DFT results

compound	space group	method	remark	energy of formation [eV/atom]
CrPtRuV	Pmmm, #47	AM05	doubtful: it includes the strain energy of another functional's geometry	-0.23
Ir5MoV4	P4/mmm, #123	r2SCAN	-	-0.52
Nb3Pt3Ge2Si	P-62m	PET-OMat-S (machine-learned potential)	-	-0.58
Hg3Se2SnTe2	P4mm, #99	MS0	doubtful: it includes the strain energy of another functional's geometry	-0.16
NTi2Zn	Cmcm, #63	r2SCAN	-	-1.19
AsAuPb	P2_13, #198	PET-OMAD-S (machine-learned potential)	-	-0.01
PtSc3Zn2	P-3m1, #164	PET-OMat-S (machine-learned potential)	-	-0.70
SrLa2SnO6	R-3	r2SCAN	-	-3.06